Simulation summary

According to r2SCAN+rVV10, WSSe bilayer on the AbA BcB-to-AbA CaC sliding path, upper layer Se-W-S and lower layer S-W-Se (bottom to top) (under a normal load of 1 GPa, stacking sequence read from the bottom, uppercase = anion) (remark: not checked against measurements) has a shear-type domain boundary energy (Frenkel-Kontorova) of 1.054 eV/nm, a tensile-type domain boundary energy (Frenkel-Kontorova) of 1.673 eV/nm and a Frenkel–Kontorova soliton width for a tensile wall of 6.29 nm.